Calculated properties

the Bethe-Salpeter equation for an X-ray absorption spectrum (on r2SCAN's bands) gives K3(NO2)2I (C2/m, no. 12) (element: O) a BSE absorption cross-section at the first O K-edge peak of 2.998 Mb.